{"formula": "hydroxylated α-Al2O3(0001) surface with 15.3 bridging OH groups per nm²", "case": "surface O atom (bonded to H and 2 Al, and to Sn of the adsorbate; donating 2 H bonds to O; level with the adsorbate-free surface's top heavy atom) beside intact adsorbed SnF4, adsorption density 0.73 nm⁻²", "xc": "PBEsol ΔSCF on r²SCAN+rVV10 geometries", "remark": "its lab check passed, but had no case like this; at best metastable, as a reacted form is lower; a bond of the surface opens", "O 1s binding energy (referenced to the vacuum level of the adsorbate-free surface, calibrated to one measured line) [eV]": 536.12, "O 1s relative binding energy (substrate line set to zero) [eV]": 1.78}
{"formula": "hydroxylated monoclinic HfO2(-111), with 2.3 terminal OH and 2.3 bridging OH per nm²", "case": "surface O atom (bonded to 3 Hf, and to O of the adsorbate; 1.3 Å below the adsorbate-free surface's top heavy atom) beside adsorbed atomic O, coverage 0.76 per nm²", "xc": "HSE06 ΔSCF on r²SCAN+rVV10 geometries", "remark": "its lab check passed, but had no case like this; less sure, as electrons probably drifted into a level that the hole pulls down", "O 1s binding energy (referenced to the vacuum level of the adsorbate-free surface, calibrated to one measured line) [eV]": 537.60, "O 1s relative binding energy (substrate line set to zero) [eV]": 2.41}